Computed values

wurtzite gallium nitride (No. 186), complex of a boron-on-gallium substitution and a manganese-on-gallium substitution (BGa–MnGa), charge +2, Cs symmetry, local vibrational mode: the 7th highest of 8 found about its light atoms, in a phonon gap | r2SCAN (remark: its lab check passed, but had no case like this) | isotope shift of the harmonic wavenumber (¹⁰B in place of ¹¹B at the defect's B): 3.7 cm-1